DFT results

GGA-PBE run on strontium tantalum oxynitride [#127] finished: mass per unit volume = 7.89 g/cc, ΔE vs. competing phases = 51 meV/atom, atomization energy per atom = 6.60 eV per atom
r²SCAN run on RbFeO4(CO)2 [P-421m] finished: E_form = -0.77 eV per atom
r²SCAN run on ScHfCuZn [#129] finished: maximum atomic magnetic moment μ_max = 0.30 μ_B, net magnetization = 0.15 T, abs(P(EF)) = 20 %, energy change from FM to the most stable non-FM ordering = 16.5 meV per magnetic atom
r²SCAN+rVV10 run on Ag2ZnGeTe4 [#82] finished: magnetic moment = 0.00 μB per atom
GGA-PBE run on K2CuAs [Cmcm] finished: atomic volume = 28.8 Å³ per atom
r²SCAN run on ScMn2Ni3Sb3 [#44] finished: E_form = -0.54 eV per atom
HSE06 run on MgRuGe [#129] finished: calculated E_gap = 0.00 eV
r²SCAN run on LiMoN2 [#194] finished: mass per unit volume = 5.73 g/cc, atomization energy per atom = 4.84 eV per atom, electronic density of states at the Fermi level N(EF) = 0.62 per eV per atom
r²SCAN+rVV10 run on Rb2Tl7Cl9 [#38] finished: atomic volume = 35.9 Å³ per atom
r²SCAN run on Hf6N [P-31m] finished: magnetic moment = 0.00 μB per atom
GGA-PBE run on Cs3AcCl6 [#148] finished: atomic volume = 47.3 Å³ per atom
r²SCAN run on CaNi3Si2 [#191] finished: E_form = -0.59 eV per atom